Computed values

Gd4Al4O11 [Pm], at 600 K
functional: r²SCAN
lattice thermal conductivity: 3.9 W/(m K)
isotopically pure lattice thermal conductivity: 3.9 W/(m K)
lattice thermal conductivity in 100 nm grains: 3.1 W/(m K)
lattice thermal diffusivity: 1.1 mm²/s
isochoric heat capacity: 3.52 MJ/(m³ K)
heat capacity weighted anharmonic linewidth percent of frequency: 4.4

Ca2NbWN5 [Cmc21], at 300 K
functional: r²SCAN
lattice thermal conductivity: 4.7 W/(m K)
isotopically pure lattice thermal conductivity: 4.7 W/(m K)
lattice thermal conductivity in 100 nm grains: 3.7 W/(m K)
lattice thermal diffusivity: 2.0 mm²/s
isochoric heat capacity: 2.29 MJ/(m³ K)
heat capacity weighted anharmonic linewidth percent of frequency: 2.3